formula  symmetry  method  conduction-band effective mass [m0]
PdBaNaF6  C2  r2SCAN  15.00
Ga2CaI8  C2/m  r2SCAN+rVV10  0.66
BiTlP2S7  P2_1/c  r2SCAN  1.80
AuCeBaSe2S  Cmcm  r2SCAN+rVV10  1.10
V2MnBaO8  C2/m  r2SCAN+U  3.60
CaPdB2O6  R-3  r2SCAN  3.60
Sn2Tl2Si2O7  P-3m1  r2SCAN  0.48
Th2Cu3K3S7  Cmcm  r2SCAN  1.40
MnCa2O3  I4/mmm  r2SCAN+U  0.42
Sn2CaO4  Imma  r2SCAN  0.59
C15H8Cl4N2O  P-1  r2SCAN+rVV10  15.00
C12H10ClNO2Ru  P-1  r2SCAN+rVV10  5.60